Calculated properties

Q: What does r2SCAN+rVV10 give for CsPa2Br8 [P-1]?
A: The effective mass of electrons is 8.40 m0.

Task: estimate the r²SCAN result for TlNbO$_4$ [P2/c, monoclinic].
Answer: effective mass of electrons 0.97 m0